Computed values

amorphous In-Ga-Zn oxide (In:Ga:Zn = 4:2:3), Zn atom (bonded to 5 O; 3.33 Å from the defect) at interstitial H (charge -1; as H on metal; nearest metals Ga at 1.6 Å, Zn at 2.0 Å, In at 2.7 Å, Zn at 3.0 Å and Zn at 3.3 Å) | r²SCAN (remark: not checked against measurements; a learned potential made the glass; usually not the lowest form at this charge; without the cell's charged background, about 0.2 eV higher per unit of positive charge; with the core hole its sign may differ) | initial-state Zn 1s binding-energy shift (relative to its element's mean in the defect-free film) -0.52 eV | initial-state Zn 1s binding-energy shift (relative to the same atom without the defect) -0.19 eV